Simulation summary

optB86b-vdW gives the V<sub>Sb</sub><sup>0</sup> defect (site 2 of 3) in Sn<sub>2</sub>BiSb<sub>3</sub>Te<sub>8</sub> in Cm (42-atom supercell, referenced to the pure elements) (remark: doubtful: it includes the strain energy of another functional's geometry) a defect formation enthalpy ΔH<sub>f</sub> of 1.3 eV.

MACE-MPA-0+D3(BJ) (machine-learned potential) gives a neutral I vacancy (site 3 of 4) in I in C2 (24-atom cell, from the pure elements) a defect formation enthalpy ΔH<sub>f</sub> of 0.3 eV.